{"compound": "Co2Ti2Y", "space_group": "I4/mmm, No. 139", "method": "r2SCAN+rVV10", "density of states within about 0.2 eV of the Fermi level [states/eV per atom]": 0.735}
{"compound": "MnSe", "space_group": "R-3m, No. 166", "system": "neutral Mn monovacancy (7-fold site), supercell of 24 atoms", "method": "GGA-PBEsol", "remark": "not the ground state; doubtful: the average over energy may be far from the value at the Fermi level itself, and can even change the other way", "density of states within about 0.4 eV of the Fermi level [states/eV per atom]": 0.737}
{"compound": "ordered Sc2Mg0.25Zn0.75Ga", "space_group": "Pm-3m, No. 221", "method": "r2SCAN meta-GGA", "volume [Å³/atom]": 18.9}
{"compound": "CoMnSi2", "space_group": "C2/m, No. 12", "method": "GGA-PBEsol", "elastic Debye temperature [K]": 641.3}